Crystal & Space group & Case & Method & Median free path (heat carriers) [nm] & Median speed (heat carriers) [km/s] & Median lifetime (heat carriers) [ps] \\
\hline
ScCrS$_3$ & R$\bar{3}$ & T/K = 300 & DFT (r2SCAN) & 51 & 3.3 & 12 \\
Ba3(PO4)2 & R-3m & at 600 K & DFT (r2SCAN) & 4.8 & 2.4 & 2.4 \\
CrF$_3$ & R$\bar{3}$c & T/K = 300 & r²SCAN+U & 35 & 3.7 & 8.1 \\
BaLa2O4 & Pnma & at 300 K & DFT (r2SCAN) & 12 & 2.2 & 5.5 \\
CuIn5Se4S4 & P-42m & at 600 K & r²SCAN+rVV10 & 26 & 1.8 & 15 \\
BaNiMo$_2$O$_8$ & R$\bar{3}$ & T/K = 300 & r²SCAN+U & 7.5 & 2.1 & 3.5 \\
NdBi$_2$O$_4$I & P4/mmm & T/K = 300 & DFT (r2SCAN) & 19 & 1.9 & 12 \\
Ga$_2$SeS & P$\bar{3}$m1 & T/K = 300 & r²SCAN+rVV10 & 98 & 2.3 & 34 \\